DFT results

According to DFT-PBEsol, the (10-10) surface of wurtzite CdS [P63mc] (3.6 Å film) has an avg. NN distance r_NN of 2.443 Å, a separation of the film's two opposite outermost atomic planes of 1.719 Å and a shortest nearest-neighbor distance of 2.443 Å.